{"formula": "HfTiNi", "sg": "Pnma", "xc": "HSE12s", "remark": "doubtful: the average over energy may be far from the value at the Fermi level itself, and can even change the other way", "average DOS within approximately ±0.4 eV of the Fermi level [states/eV per atom]": 0.457}
{"formula": "LiBi2NbO6", "sg": "P21/c", "xc": "r²SCAN+D3(BJ)", "formation energy per atom [eV atom⁻¹]": -2.04}
{"formula": "Ti4ZnRh", "sg": "P4/nmm", "case": "under 16 GPa", "xc": "r2SCAN meta-GGA", "lattice parameter a [Å]": 2.973, "unit cell dimension c [Å]": 19.42, "mass per unit volume [g/cc]": 6.960, "mean distance to the closest neighbouring atom [Å]": 2.629, "shortest Rh–X distance (X in the first shell) [Å]": 2.613, "distance from Rh to its farthest first-shell neighbor [Å]": 2.615}
{"formula": "ZnRhCo2C", "sg": "P4/mmm", "xc": "PBEsol+SOC", "calculated band-gap energy [eV]": 0.00}